{"formula": "Zn4InGaO7", "sg": "P63/mmc", "case": "+3% uniaxial strain along [1-100], other dimensions held", "xc": "PBEsol", "elastic strain energy [meV/atom]": 7.290, "σ_uniaxial (tensile > 0) [GPa]": 6.505}